formula & space group & theory & result \\
\hline
Pb3MoO6 & C2/m & PET-OMAD-S (machine-learned potential) & Hill-averaged shear modulus G$_H$ 21.94 GPa; Young's modulus (Voigt–Reuss–Hill average) 60.51 GPa; Hill-averaged Poisson ratio 0.379; polycrystalline P-wave velocity 3.550 km/s; shear sound speed (polycrystalline) 1.568 km/s; Debye characteristic temperature from elastic data 213.0 K \\
Ti$_6$RuTeSe & P$\bar{6}$, No. 174 & r²SCAN+SOC & D(E) averaged from about 0.4 eV below to about 0.4 eV above E$_F$ 0.877 states/eV per atom \\